{"compound": "CsCl-type RuAl", "system": "manganese replacing ruthenium, 1 out of 16", "method": "DFT (PBE)", "lattice parameter a [Å]": 3.004, "mean dopant-site bond length (CN = 8) [Å]": 2.655, "per-atom volume change ΔV/V0 [%]": 0.061}
{"compound": "(11-20) delafossite CoPdO2 surface", "system": "4.2 Å thick film", "method": "DFT (PBE)", "remark": "doubtful: it includes the strain energy of another functional's geometry", "surface energy [J m-2]": 1.54}
{"compound": "TiNbC2", "space_group": "R-3m", "system": "(11-20) surface, 4.6 Å film", "method": "DFT (PBEsol)", "mean nearest-neighbour distance [Å]": 2.130, "slab thickness d between the centres of the outermost atoms [Å]": 3.098, "shortest interatomic distance [Å]": 2.068}
{"compound": "AlIn2ScN4", "space_group": "C2/m", "system": "neutral antisite aluminum on the indium sublattice, 32-atom supercell, elemental reference states", "method": "DFT (PBEsol)", "formation enthalpy [eV]": -2.53}
{"compound": "ScTaReZn", "space_group": "F-43m", "system": "neutral Sc-on-Re antisite, 32-atom cell", "method": "DFT (PBEsol)", "D(E) averaged from about 0.4 eV below to about 0.4 eV above EF [states/eV per atom]": 0.708}
{"compound": "Cr2WMoSr4O12", "space_group": "I4/mmm", "method": "DFT-LDA", "remark": "not the ground state; doubtful: the cell and its end members may not have kept one structure", "alloy formation enthalpy from the P4/mmm parent compounds Sr2MoCrO6 and Sr2WCrO6 [meV/atom]": -3.284}
{"compound": "(100) rutile VO2 surface", "system": "9.1 Å thick film", "experimental value": "VO2 (P21/c): work function = 4.81 eV", "method": "r2SCAN meta-GGA", "remark": "doubtful", "workfunction [eV]": 5.81}
{"compound": "Cu2O", "space_group": "P42/nnm", "system": "N substituting for O, under +0.8% of biaxial strain in the (001) plane, 1 in 8", "method": "DFT (PBEsol)", "substitutional energy [eV]": 2.35}